Simulation summary

Task: estimate the PBEsol on HSE06 geometries result for Mnᵢ in Si (charge 0, spin 3/2, about C3v symmetry, nucleus: Si with 4 Si at 2.35 to 2.36 Å, 5.94 Å from the atom with the most spin, mean of 3 alike).
Answer: Voronoi spin population of the atom 0.004 electrons

Task: estimate the r2SCAN on HSE06 geometries result for Ni_Hf in m-HfO₂ (charge -1, spin 1/2, about C1 symmetry, nucleus: Ni with 6 O at 1.86 to 2.22 Å, part of the defect and with the most spin) (remark: the ground state is unsure).
Answer: Voronoi spin population of the atom 0.955 electrons

Q: What does r2SCAN on HSE06 geometries give for B on C's site next to B on C's site in 4H-SiC (P63mc) (4H polytype, charge -1, spin 1/2, on the quasi-cubic site of C and the quasi-cubic site of C, about Cs symmetry, nucleus: Si with 4 C at 1.88 to 1.89 Å, 4.78 Å from the atom with the most spin, mean of 2 alike)?
A: The Voronoi spin population of the atom is 0.009 electrons.

Task: estimate the r2SCAN on HSE06 geometries result for Ge on Si's site next to a vacancy of N in beta-Si3N4 (P63/m) (charge -2, spin 1/2, on the N site with 3 Si at a mean 1.74 Å, about Cs symmetry, nucleus: Si with 4 N at 1.72 to 1.75 Å, 5.16 Å from the atom with the most spin, mean of 2 alike).
Answer: Voronoi spin population of the atom 0.007 electrons